Relaxed structures from a DFT study of Mo on Si's site at the Frank partial of interstitial type in Si (Fd-3m)

They can include metastable forms and reference structures, such as a clean host or a free molecule. Learned potentials proposed many of the starting structures, and made any amorphous part.

The defect in the dipole's cell (MoSi623, charge -1, net moment 1 μB), relaxed in r2SCAN:
624
Lattice="20.0514 -20.3168 -0.0005 20.2121 20.3168 -0.0013 0 0 15.3992" pbc="T T T"
Si 25.356 -12.402 0.018
Si 25.374 -10.06 0.05
Si 18.655 -9.756 0.02
Si 14.126 -9.149 0.01
Si 20.904 -9.011 0.036
Si 14.141 -6.761 0.045
Si 32.25 -3.812 -0.001
Si 25.579 6.787 0.027
Si 18.8 9.02 0.033
Si 25.587 9.181 -0.003
Si 21.049 9.77 0.013
Si 14.328 12.401 0.019
Si 27.658 -9.536 0.089
Si 27.658 -7.156 0.095
Si 20.933 -6.66 0.069
Si 29.919 -6.576 0.097
Si 23.214 -5.978 0.082
Si 16.377 -5.893 0.065
Si 29.947 -4.193 0.116
Si 23.268 -3.601 0.113
Si 16.392 -3.514 0.112
Si 25.569 -2.925 0.122
Si 11.801 -2.81 0.12
Si 18.673 -2.737 0.115
Si 21.057 2.749 0.109
Si 27.999 2.869 0.081
Si 23.34 3.527 0.093
Si 16.46 3.602 0.128
Si 23.345 5.91 0.052
Si 16.501 5.978 0.09
Si 9.779 6.553 0.125
Si 18.781 6.668 0.068
Si 12.044 7.133 0.11
Si 12.04 9.513 0.089
Si 14.321 10.056 0.052
Si 25.552 -0.507 0.18
Si 18.726 -0.365 0.176
Mo 30.163 0.205 0.179
Si 21.004 0.376 0.166
Si 14.171 2.89 0.159
Si 9.757 4.157 0.173
Si 27.78 0.292 0.261
Si 14.178 0.47 0.273
Si 11.914 -0.296 0.426
Si 8.283 -1.337 1.478
Si 31.655 1.608 1.499
Si 5.993 -1.136 1.606
Si 33.659 -1.12 1.647
Si 5.938 1.125 1.663
Si 33.848 1.142 1.731
Si 22.057 18.35 1.744
Si 19.723 -19.147 1.768
Si 6.379 -4.762 1.845
Si 8.498 -3.631 1.844
Si 35.781 -1.943 1.751
Si 3.826 1.951 1.752
Si 37.788 1.981 1.756
Si 22.118 16.008 1.841
Si 19.906 19.157 1.766
Si 24.112 -16.067 1.878
Si 17.556 -15.993 1.855
Si 19.752 -15.205 1.869
Si 26.442 -13.259 1.942
Si 13.116 -13.139 1.886
Si 19.755 -12.874 1.906
Si 15.293 -12.194 1.902
Si 21.989 -12.149 1.923
Si 15.291 -9.845 1.933
Si 10.813 -9.559 1.899
Si 17.518 -9.002 1.95
Si 10.857 -7.183 1.893
Si 33.318 -4.732 1.899
Si 35.613 -4.247 1.88
Si 31.253 3.827 1.894
Si 6.358 4.733 1.901
Si 33.366 4.872 1.868
Si 28.847 7.239 1.894
Si 22.2 9.03 1.94
Si 28.889 9.612 1.897
Si 24.428 9.889 1.92
Si 17.698 12.156 1.919
Si 24.429 12.248 1.887
Si 19.933 12.884 1.899
Si 26.611 13.229 1.869
Si 13.248 13.26 1.945
Si 19.924 15.215 1.86
Si 28.743 -10.451 2.019
Si 22.014 -9.814 1.958
Si 24.289 -9.192 1.977
Si 31.001 -7.508 2.014
Si 24.315 -6.829 2.007
Si 17.533 -6.644 1.986
Si 26.595 -6.221 2.023
Si 12.982 -6.025 1.974
Si 19.796 -5.875 1.998
Si 12.971 -3.59 2.035
Si 19.834 -3.512 2.033
Si 22.126 -2.787 2.041
Si 15.235 -2.735 2.044
Si 24.514 2.747 2.014
Si 19.899 3.528 2.031
Si 26.778 3.609 1.991
Si 19.926 5.892 1.995
Si 26.74 6.049 1.955
Si 13.111 6.199 2.038
Si 22.19 6.667 1.974
Si 15.391 6.824 2.013
Si 8.695 7.487 2.035
Si 15.41 9.188 1.979
Si 17.685 9.819 1.956
Si 10.958 10.433 2.015
Si 26.647 -3.819 2.055
Si 28.936 -3.236 2.108
Si 22.173 -0.411 2.082
Si 24.459 0.346 2.111
Si 17.582 0.421 2.109
Si 17.608 2.797 2.054
Si 10.792 3.15 2.133
Si 13.073 3.793 2.075
Si 15.313 -0.341 2.169
Si 28.934 -0.837 2.304
Si 10.869 0.713 2.428
Si 30.924 0.131 3.208
Si 8.811 -0.069 3.341
Si 5.012 -1.924 3.554
Si 32.536 -1.564 3.61
Si 7.134 1.593 3.586
Si 20.735 -18.346 3.704
Si 2.853 -1.16 3.662
Si 36.798 -1.144 3.679
Si 2.823 1.153 3.679
Si 36.86 1.171 3.714
Si 34.735 1.972 3.664
Si 18.889 18.355 3.697
Si 20.825 -16.004 3.79
Si 23.043 -15.269 3.806
Si 16.484 -15.212 3.792
Si 23.078 -12.955 3.845
Si 16.445 -12.891 3.825
Si 18.655 -12.091 3.838
Si 11.96 -10.211 3.828
Si 9.707 -6.532 3.809
Si 5.173 -4.213 3.761
Si 9.723 -4.143 3.793
Si 32.248 -3.862 3.818
Si 7.441 3.876 3.823
Si 29.977 4.223 3.815
Si 34.532 4.261 3.787
Si 29.989 6.601 3.819
Si 32.133 7.746 3.811
Si 25.585 9.183 3.848
Si 27.741 10.263 3.823
Si 21.047 12.112 3.827
Si 27.781 12.626 3.802
Si 23.259 12.921 3.809
Si 16.609 12.959 3.843
Si 23.217 15.243 3.771
Si 16.635 15.274 3.805
Si 18.85 16.011 3.784
Si 25.358 -12.4 3.868
Si 25.376 -10.057 3.901
Si 18.659 -9.751 3.872
Si 27.661 -9.531 3.941
Si 14.124 -9.152 3.861
Si 20.907 -9.007 3.887
Si 27.663 -7.15 3.949
Si 14.141 -6.762 3.896
Si 20.934 -6.656 3.92
Si 23.214 -5.972 3.933
Si 16.378 -5.893 3.915
Si 27.937 2.826 3.923
Si 23.345 3.525 3.935
Si 23.344 5.909 3.9
Si 16.501 5.978 3.94
Si 18.781 6.668 3.917
Si 25.577 6.788 3.877
Si 18.8 9.02 3.883
Si 12.04 9.514 3.939
Si 21.049 9.77 3.862
Si 14.323 10.052 3.904
Si 14.331 12.396 3.869
Si 29.933 -6.592 3.966
Si 29.948 -4.207 4.009
Si 23.265 -3.595 3.964
Si 16.394 -3.514 3.961
Si 25.555 -2.893 3.979
Si 11.8 -2.811 3.97
Si 18.676 -2.736 3.962
Si 18.735 -0.365 4.019
Si 21.019 0.375 4.003
Si 21.061 2.749 3.954
Si 14.172 2.889 4.008
Si 16.46 3.601 3.977
Si 9.756 4.156 4.024
Si 9.778 6.552 3.975
Si 12.044 7.133 3.959
Si 25.594 -0.469 4.059
Si 27.883 0.283 4.136
Si 14.178 0.469 4.121
Si 11.914 -0.297 4.274
Si 8.276 -1.338 5.33
Si 31.374 1.367 5.299
Si 5.985 -1.136 5.461
Si 5.929 1.125 5.519
Si 33.66 1.166 5.505
Si 19.753 -19.15 5.645
Si 35.815 -1.938 5.617
Si 33.707 -1.097 5.559
Si 3.815 1.949 5.612
Si 37.829 1.982 5.65
Si 22.056 18.349 5.598
Si 19.905 19.155 5.623
Si 24.11 -16.069 5.73
Si 17.565 -15.991 5.713
Si 19.758 -15.203 5.723
Si 13.087 -13.192 5.733
Si 10.857 -7.184 5.744
Si 6.377 -4.761 5.698
Si 33.324 -4.726 5.747
Si 35.617 -4.242 5.727
Si 8.497 -3.631 5.695
Si 31.204 3.662 5.698
Si 33.316 4.8 5.713
Si 28.887 9.611 5.75
Si 24.427 12.249 5.739
Si 19.934 12.884 5.75
Si 26.609 13.231 5.722
Si 19.927 15.216 5.714
Si 22.121 16.007 5.693
Si 26.441 -13.26 5.793
Si 19.759 -12.872 5.759
Si 15.271 -12.222 5.752
Si 21.992 -12.146 5.774
Si 15.279 -9.866 5.783
Si 22.016 -9.811 5.809
Si 10.812 -9.56 5.752
Si 24.291 -9.187 5.827
Si 17.508 -9.014 5.8
Si 17.527 -6.652 5.836
Si 12.982 -6.025 5.824
Si 19.79 -5.88 5.848
Si 26.757 3.6 5.847
Si 6.356 4.732 5.752
Si 19.926 5.892 5.844
Si 26.734 6.045 5.804
Si 22.19 6.666 5.823
Si 28.843 7.236 5.751
Si 22.199 9.03 5.79
Si 15.412 9.186 5.83
Si 17.686 9.818 5.807
Si 24.426 9.89 5.771
Si 17.7 12.154 5.771
Si 13.25 13.261 5.793
Si 28.744 -10.452 5.869
Si 31.006 -7.518 5.876
Si 24.316 -6.823 5.856
Si 26.596 -6.209 5.874
Si 26.637 -3.8 5.9
Si 12.972 -3.591 5.885
Si 19.827 -3.516 5.883
Si 28.915 -3.162 5.943
Si 22.117 -2.789 5.891
Si 15.235 -2.735 5.893
Si 22.16 -0.412 5.933
Si 24.495 2.744 5.868
Si 17.609 2.797 5.902
Si 19.9 3.527 5.877
Si 13.075 3.792 5.924
Si 13.113 6.197 5.886
Si 15.393 6.822 5.863
Si 8.694 7.486 5.885
Si 10.961 10.424 5.871
Si 15.315 -0.341 6.015
Si 24.437 0.344 5.96
Si 17.585 0.421 5.952
Si 10.794 3.149 5.982
Si 28.844 -0.714 6.188
Si 10.873 0.713 6.276
Si 8.818 -0.069 7.187
Si 30.849 0.097 7.19
Si 5.001 -1.923 7.41
Si 7.143 1.593 7.431
Si 32.511 -1.57 7.483
Si 2.839 -1.161 7.523
Si 2.821 1.151 7.547
Si 36.767 1.174 7.538
Si 34.607 1.942 7.473
Si 20.733 -18.349 7.585
Si 20.825 -16.006 7.646
Si 16.464 -15.228 7.641
Si 5.171 -4.211 7.614
Si 9.725 -4.143 7.642
Si 36.8 -1.14 7.554
Si 29.976 4.168 7.643
Si 34.505 4.237 7.634
Si 23.215 15.245 7.625
Si 18.847 16.014 7.635
Si 18.89 18.359 7.559
Si 23.042 -15.269 7.658
Si 23.078 -12.955 7.697
Si 16.431 -12.905 7.674
Si 25.358 -12.4 7.719
Si 18.644 -12.1 7.686
Si 11.959 -10.225 7.676
Si 18.653 -9.759 7.722
Si 14.12 -9.16 7.711
Si 20.901 -9.012 7.736
Si 14.138 -6.768 7.745
Si 9.707 -6.532 7.659
Si 32.245 -3.867 7.67
Si 7.443 3.876 7.672
Si 29.996 6.562 7.658
Si 25.575 6.784 7.729
Si 32.128 7.728 7.66
Si 18.8 9.02 7.735
Si 25.585 9.18 7.697
Si 21.048 9.77 7.714
Si 27.742 10.26 7.675
Si 21.045 12.113 7.68
Si 14.333 12.4 7.719
Si 27.782 12.623 7.652
Si 23.257 12.923 7.661
Si 16.61 12.961 7.694
Si 16.632 15.276 7.657
Si 25.375 -10.057 7.75
Si 27.66 -9.531 7.789
Si 27.658 -7.149 7.797
Si 20.929 -6.661 7.77
Si 29.922 -6.571 7.805
Si 23.208 -5.975 7.783
Si 16.374 -5.897 7.764
Si 29.936 -4.173 7.839
Si 23.255 -3.599 7.815
Si 16.39 -3.517 7.81
Si 25.54 -2.893 7.831
Si 11.802 -2.811 7.82
Si 18.67 -2.739 7.812
Si 21.053 2.748 7.806
Si 27.909 2.818 7.789
Si 23.334 3.526 7.789
Si 16.463 3.601 7.827
Si 23.341 5.908 7.751
Si 16.502 5.977 7.791
Si 9.78 6.551 7.824
Si 18.782 6.667 7.768
Si 12.047 7.126 7.808
Si 12.045 9.503 7.788
Si 14.324 10.054 7.752
Si 25.537 -0.468 7.924
Si 18.724 -0.367 7.868
Si 21.002 0.374 7.852
Si 14.174 2.89 7.858
Si 9.758 4.156 7.873
Si 27.799 0.291 8.043
Si 14.182 0.47 7.97
Si 11.918 -0.297 8.123
Si 8.285 -1.337 9.175
Si 5.996 -1.136 9.305
Si 31.328 1.339 9.25
Si 33.671 -1.104 9.446
Si 5.949 1.125 9.367
Si 33.619 1.158 9.385
Si 19.678 -19.148 9.496
Si 6.378 -4.76 9.546
Si 8.499 -3.63 9.544
Si 35.786 -1.933 9.484
Si 3.84 1.952 9.458
Si 37.726 1.969 9.503
Si 22.114 16.01 9.545
Si 22.034 18.353 9.461
Si 19.875 19.156 9.498
Si 24.115 -16.066 9.579
Si 17.545 -16.003 9.564
Si 19.743 -15.211 9.572
Si 26.443 -13.26 9.642
Si 13.081 -13.205 9.585
Si 19.748 -12.879 9.608
Si 15.263 -12.23 9.601
Si 21.984 -12.152 9.623
Si 15.276 -9.872 9.633
Si 10.812 -9.568 9.599
Si 17.504 -9.018 9.649
Si 10.857 -7.189 9.592
Si 33.321 -4.726 9.604
Si 35.612 -4.24 9.579
Si 31.187 3.649 9.553
Si 6.36 4.733 9.601
Si 33.303 4.785 9.566
Si 28.853 7.21 9.597
Si 22.199 9.029 9.64
Si 28.892 9.592 9.595
Si 24.426 9.889 9.619
Si 17.696 12.158 9.625
Si 24.428 12.248 9.587
Si 19.93 12.887 9.602
Si 26.609 13.232 9.57
Si 13.249 13.261 9.643
Si 19.919 15.22 9.567
Si 28.744 -10.453 9.717
Si 22.011 -9.816 9.658
Si 24.286 -9.192 9.677
Si 31.006 -7.523 9.707
Si 24.311 -6.829 9.705
Si 17.523 -6.657 9.685
Si 26.591 -6.214 9.724
Si 12.981 -6.028 9.673
Si 19.786 -5.885 9.698
Si 26.631 -3.806 9.746
Si 12.971 -3.592 9.734
Si 19.821 -3.521 9.734
Si 22.108 -2.793 9.742
Si 15.235 -2.736 9.743
Si 24.484 2.743 9.723
Si 19.9 3.526 9.731
Si 26.745 3.603 9.71
Si 19.926 5.891 9.695
Si 26.731 6.043 9.657
Si 13.114 6.197 9.738
Si 22.189 6.665 9.675
Si 15.393 6.825 9.713
Si 8.696 7.486 9.733
Si 15.41 9.19 9.681
Si 17.685 9.821 9.658
Si 10.962 10.421 9.709
Si 28.908 -3.167 9.791
Si 22.129 -0.415 9.786
Si 24.389 0.344 9.816
Si 17.583 0.42 9.805
Si 17.609 2.796 9.754
Si 10.794 3.15 9.832
Si 13.076 3.792 9.775
Si 15.314 -0.341 9.867
Si 28.822 -0.723 10.038
Si 10.876 0.713 10.125
Si 8.821 -0.072 11.038
Si 30.775 0.11 11.174
Si 5.016 -1.924 11.252
Si 7.149 1.593 11.285
Si 20.738 -18.347 11.4
Si 32.46 -1.556 11.379
Si 2.858 -1.16 11.361
Si 36.726 -1.145 11.447
Si 2.826 1.152 11.375
Si 36.681 1.17 11.423
Si 34.491 1.91 11.401
Si 18.835 18.364 11.43
Si 20.824 -16.006 11.49
Si 23.042 -15.269 11.505
Si 16.448 -15.238 11.49
Si 23.076 -12.956 11.544
Si 16.422 -12.913 11.524
Si 18.636 -12.106 11.535
Si 11.959 -10.225 11.525
Si 9.707 -6.532 11.506
Si 5.172 -4.213 11.461
Si 9.725 -4.144 11.491
Si 32.243 -3.864 11.524
Si 7.445 3.877 11.523
Si 29.985 4.152 11.509
Si 34.488 4.217 11.491
Si 30.003 6.55 11.514
Si 32.127 7.728 11.511
Si 25.585 9.183 11.546
Si 27.744 10.258 11.516
Si 21.046 12.112 11.527
Si 27.784 12.622 11.496
Si 23.259 12.921 11.509
Si 16.602 12.967 11.548
Si 23.216 15.243 11.472
Si 16.622 15.284 11.514
Si 18.837 16.017 11.489
Si 25.356 -12.403 11.567
Si 25.373 -10.061 11.599
Si 18.648 -9.764 11.571
Si 27.657 -9.536 11.638
Si 14.12 -9.16 11.56
Si 20.897 -9.017 11.586
Si 27.658 -7.158 11.643
Si 14.138 -6.768 11.594
Si 20.925 -6.666 11.619
Si 29.928 -6.606 11.637
Si 23.203 -5.982 11.633
Si 16.374 -5.897 11.615
Si 27.911 2.803 11.636
Si 23.339 3.527 11.649
Si 23.343 5.91 11.603
Si 16.501 5.978 11.64
Si 18.781 6.667 11.618
Si 25.576 6.789 11.579
Si 18.8 9.019 11.584
Si 12.041 9.512 11.638
Si 21.049 9.77 11.563
Si 14.321 10.059 11.604
Si 14.325 12.406 11.576
Si 29.945 -4.228 11.656
Si 23.249 -3.607 11.663
Si 16.39 -3.517 11.661
Si 25.532 -2.905 11.678
Si 11.801 -2.81 11.669
Si 18.67 -2.739 11.665
Si 18.722 -0.367 11.724
Si 20.998 0.375 11.712
Si 21.056 2.749 11.661
Si 14.173 2.889 11.709
Si 16.461 3.601 11.677
Si 9.759 4.157 11.722
Si 9.78 6.553 11.674
Si 12.046 7.132 11.658
Si 25.497 -0.486 11.756
Si 14.181 0.47 11.821
Si 27.741 0.263 11.864
Si 11.917 -0.296 11.974
Si 8.285 -1.339 13.026
Si 5.996 -1.136 13.155
Si 5.941 1.125 13.212
Si 19.723 -19.15 13.317
Si 33.42 1.147 13.312
Si 3.828 1.951 13.3
Si 37.788 1.977 13.305
Si 22.06 18.348 13.293
Si 19.91 19.156 13.32
Si 24.113 -16.067 13.427
Si 17.554 -15.997 13.406
Si 19.748 -15.206 13.418
Si 13.08 -13.201 13.436
Si 10.813 -9.561 13.446
Si 10.857 -7.185 13.44
Si 6.379 -4.763 13.394
Si 35.594 -4.231 13.435
Si 8.499 -3.632 13.393
Si 35.662 -1.914 13.374
Si 33.502 -1.115 13.42
Si 31.068 1.234 13.416
Si 31.193 3.601 13.416
Si 33.29 4.788 13.414
Si 28.854 7.228 13.438
Si 28.891 9.604 13.439
Si 24.429 12.248 13.437
Si 19.932 12.884 13.449
Si 26.611 13.228 13.418
Si 19.922 15.217 13.412
Si 22.117 16.007 13.391
Si 26.441 -13.26 13.491
Si 19.753 -12.875 13.455
Si 15.262 -12.226 13.451
Si 21.988 -12.15 13.471
Si 15.277 -9.869 13.482
Si 22.013 -9.814 13.507
Si 24.289 -9.191 13.526
Si 17.506 -9.016 13.499
Si 17.526 -6.654 13.535
Si 12.981 -6.025 13.522
Si 19.788 -5.883 13.548
Si 33.304 -4.712 13.471
Si 6.358 4.732 13.45
Si 19.926 5.892 13.545
Si 26.739 6.049 13.504
Si 22.189 6.667 13.525
Si 22.199 9.03 13.49
Si 15.41 9.189 13.529
Si 17.685 9.819 13.505
Si 24.427 9.89 13.47
Si 17.698 12.155 13.47
Si 13.238 13.273 13.5
Si 28.742 -10.454 13.567
Si 30.997 -7.517 13.566
Si 24.316 -6.828 13.552
Si 26.598 -6.217 13.57
Si 26.654 -3.811 13.581
Si 12.971 -3.591 13.584
Si 19.825 -3.519 13.585
Si 28.947 -3.201 13.572
Si 22.116 -2.793 13.594
Si 15.234 -2.735 13.594
Si 22.136 -0.414 13.645
Si 24.507 2.747 13.579
Si 17.607 2.797 13.605
Si 19.898 3.527 13.582
Si 26.777 3.611 13.558
Si 13.075 3.793 13.624
Si 13.112 6.2 13.587
Si 15.392 6.824 13.562
Si 8.695 7.486 13.583
Si 10.958 10.427 13.564
Si 28.957 -0.776 13.688
Si 15.312 -0.341 13.719
Si 24.401 0.347 13.661
Si 17.581 0.421 13.659
Si 10.794 3.151 13.682
Si 10.873 0.714 13.976
Si 8.817 -0.07 14.888
Si 5.014 -1.925 15.102
Si 7.141 1.593 15.132
Si 34.623 1.943 15.143
Si 20.739 -18.346 15.247
Si 2.855 -1.161 15.209
Si 36.798 -1.145 15.236
Si 2.826 1.152 15.225
Si 36.78 1.172 15.213
Si 18.889 18.355 15.244
Si 20.825 -16.004 15.338
Si 16.463 -15.224 15.335
Si 5.173 -4.213 15.31
Si 9.725 -4.144 15.341
Si 32.114 -1.462 15.306
Si 34.508 4.239 15.323
Si 27.784 12.622 15.347
Si 23.217 15.243 15.321
Si 18.842 16.012 15.332
Si 23.042 -15.269 15.354
Si 23.077 -12.956 15.394
Si 16.435 -12.9 15.369
Si 18.647 -12.097 15.383
Si 11.964 -10.207 15.374
Si 9.708 -6.533 15.356
Si 7.443 3.876 15.372
Si 30.028 4.238 15.352
Si 30.008 6.607 15.363
Si 32.139 7.755 15.361
Si 27.745 10.258 15.367
Si 21.047 12.112 15.376
Si 23.259 12.921 15.359
Si 16.606 12.962 15.391
Si 16.625 15.277 15.353
